Computed values

## NH2/NH-terminated β-Si3N4(0001) (6.0 and 6.0 nm⁻², respectively), reaction N-H* + Al(NMe2)3 → N-Al(NMe2)2* + HNMe2 (first ligand exchange), computational cell spanning 1.50 nm^2
HSE06-D3(BJ)//r²SCAN+rVV10 results
remark: r2SCAN+rVV10 missed its lab check on barriers
activation energy Ea measured from the adsorbed state: 0.60 eV
energy of the transition state with respect to the infinitely separated reactants: -0.86 eV
E(TS) − E(adsorbed products): 1.09 eV

## Ba-doped antipolar orthorhombic Pbca HfO2 with 6.25% Ba on the cation sites and 3.12% charge-compensating O vacancies on the O sites, on a (111) polar-phase template at 0% epitaxial strain, in its own energetically favored orientation, one Hf30Ba2O62 quasirandom configuration
DFT (r2SCAN) results
remark: not checked against measurements
smallest pseudocubic lattice constant: 5.010 Å
intermediate pseudocubic lattice constant: 5.133 Å
long-axis lattice parameter of the pseudocubic cell: 5.290 Å

## monoclinic ZrO2, Pd-for-Zr substitution, overall spin moment 2 μB when the defect charge is +2, 1 μB when it is +1, metastable arrangement when it is +2
hybrid DFT (HSE06) results
remark: the same atoms are lower as another defect; such energies were too low in their lab check
Eem^vert (e⁻ capture, initial q = +2): 3.82 eV

## monoclinic HfO2 in P2_1/c, monoclinic, Sn-for-Hf substitution next to interstitial N, charge 0, spin 1/2, about C1 symmetry, nucleus: Hf with 7 O at 2.10 to 2.26 Å and 1 N at 2.25 Å, 2.25 Å from the atom with the most spin
r²SCAN on HSE06 geometries results
remark: the isotropic part lacks core polarization
isotropic hyperfine coupling constant of ¹⁷⁷Hf: -11.8 MHz
¹⁷⁷Hf dipolar HFC A_dip (A∥ = A_iso + 2A_dip): 1.78 MHz

## MgO in Fm-3m, Ga on Mg's site next to a vacancy of Mg, charge +2, spin 3/2, about C2v symmetry, nucleus: Mg with 6 O at 2.00 to 2.23 Å, 2.23 Å from the atom with the most spin, mean of 2 alike
hybrid DFT (HSE06) results
²⁵Mg nuclear quadrupole coupling constant: 5.84 MHz
EFG asymmetry parameter η: 0.01
net spin within the atom's Voronoi cell: 0.007 electrons
PAW-sphere s spin population of the atom: -0.002 electrons
site-projected net spin of p character (PAW sphere): 0.001 electrons
integrated d spin density inside the atomic PAW sphere: 0.002 electrons

## reconstructed β-Ga2O3(010) without any termination, recoil ejection of O from the surface, O recoil of 9.37 eV, one trajectory, polar 25° from the outward normal, azimuth random among open directions, O outermost with 2 bonds to surface Ga atoms, 1.37 nm² cell, 0 K
r²SCAN molecular dynamics results
restoring force F acting on the recoiling O atom at 6.11 fs: 3.42 eV/Å
restoring force F acting on the recoiling O atom at 11.99 fs: 3.21 eV/Å
restoring force F acting on the recoiling O atom at 18.6 fs: 2.88 eV/Å
restoring force F acting on the recoiling O atom at 28.5 fs: 2.10 eV/Å
restoring force F acting on the recoiling O atom at 39.74 fs: 1.36 eV/Å
restoring force F acting on the recoiling O atom at 53.99 fs: 0.62 eV/Å

## 2×1-reconstructed (100) face of germanium with each row consisting of identically oriented SH–Ge–Ge–H dimers, band of the rock of CH3 bonded to Si (the highest in wavenumber of 3 such; 3 modes per cell) at the reacting site after the step S-H* + SiMe3(NMe2) → S-SiMe3* + HNMe2, slab model with a cell area of 1.3 nm²
r²SCAN+rVV10 results
remark: the product may have lower forms
harmonic freq. (intensity-weighted avg.): 852 cm^-1
harmonic vibrational frequency upon H-to-D isotopic substitution: 719 cm^-1

## α-cristobalite SiO2(101) with 4.9 single silanols per nm², reaction O-SiHCl(OH)* + H2O → O-SiH(OH)2* + HCl (co-reactant's ligand exchange; following O-H* + SiHCl3 → O-SiHCl2* + HCl and then O-SiHCl2* + H2O → O-SiHCl(OH)* + HCl; the grafted Si is bonded to one O of the surface), 1.63 nm² cell
transition-state theory on HSE06-D3(BJ)//r²SCAN+rVV10 results
remark: r2SCAN+rVV10 missed its lab check on barriers; a higher saddle may lie on the way
decadic logarithm of the rate of passage over the barrier (s⁻¹ per empty site) starting from gas at 1 Torr and 100 °C: -4.0
decadic logarithm of the rate of passage over the barrier (s⁻¹ per empty site) starting from gas at 1 Torr and 200 °C: -3.0
decadic logarithm of the rate of passage over the barrier (s⁻¹ per empty site) starting from gas at 1 Torr and 300 °C: -2.3
decadic logarithm of the rate of passage over the barrier (s⁻¹ per empty site) starting from gas at 1 Torr and 400 °C: -1.8
log10(kf/s⁻¹) at 100 °C starting from the adsorbed pre-reaction complex: -2.5
log10(kf/s⁻¹) at 200 °C starting from the adsorbed pre-reaction complex: 0.5

## monolayer Al2Te3 in the α-In2Se3 structure, in a form with sixfold metals and the middle anion centred (AbCaB), on its own relaxed lattice
DFT (r2SCAN) results
remark: not checked against measurements
total-energy difference E − E(polar): 329.00 meV per 5-atom cell

## wurtzite Zn0.67Mg0.33O:Si with 4.17% cation-site substitution and 4.17% of cation sites vacant for charge compensation, zero pressure, one Zn28Mg16Si2O48 SQS, single-domain state
hybrid DFT (HSE06) results
remark: not checked against measurements
piezoelectric constant e33: 1.29 C/m²
piezoelectric constant e31: -0.50 C/m²
piezoelectric constant e15: -0.38 C/m²
piezoelectric stress constant e31,f of a clamped thin film: -1.15 C/m²

## hexagonal La2O3 in P-3m1, F on O's site next to Si on La's site, charge +1, spin 1/2, on the O site with 6 La at a mean 2.73 Å, about C1 symmetry
hybrid DFT (HSE06) results
remark: this charge is never the stable one; the cell is far too small for this state
net spin magnetization summed over all F sites: 0.00 electrons
net spin magnetization summed over all La sites: 0.55 electrons
net spin magnetization summed over all O sites: 0.45 electrons
net spin magnetization summed over all Si sites: 0.00 electrons

## reaction Al(Me-amd)Cl* → AlCl* + Me-amd* on Al/Cu-terminated θ-CuAl2(101), Me-amd: N,N'-dimethylacetamidinate
RPBE//rev-vdW-DF2 results
remark: the surface itself rearranges; DFT didn't follow the whole path
forward barrier Ea,fwd, referenced to the adsorbed reactant: 0.51 eV